{"compound": "hydroxylated monoclinic HfO2(-111), with 2.3 terminal OH and 2.3 bridging OH per nm²", "system": "reaction Ru(dmbd)(CO)3 → Ru(dmbd)(CO)2* + CO (Ru(dmbd)(CO)3 = tricarbonyl(2,3-dimethylbutadiene)ruthenium), 1.31 nm² cell", "method": "r2SCAN+rVV10", "QTAIM charge of the reacting O atom at the transition state [e]": -1.25, "QTAIM charge of the reacting Ru atom at the transition state [e]": 0.88, "QTAIM charge of the reacting C atom at the transition state [e]": 1.12}
{"compound": "amorphous SiO₂ surface bearing 4.1 OH groups per nm²", "system": "reaction O-H* + SiH2I2 → O-SiHI2* + H2 at a full inhibitor layer of (dimethylamino)trimethylsilane (bound by SiMe3(NMe2) + H* → SiC3H9* + C2H7N; 2.8 per nm²), slab cell with a surface area of 1.45 nm²", "method": "r2SCAN+rVV10", "remark": "one patch of a glass that a learned potential made; the slab has a lower form", "QTAIM charge of the reacting O atom at the transition state [e]": -1.56, "QTAIM charge of the reacting Si atom at the transition state [e]": 2.62}